Task: estimate the GGA-PBEsol result for Li2NiGa (F-43m) (compare: mixture).
Answer: band gap in PBEsol 0.00 eV

Q: What does GGA-PBEsol give for ScHf3N4 (Pm-3m) (compare: mixture)?
A: The band gap in PBEsol is 0.00 eV.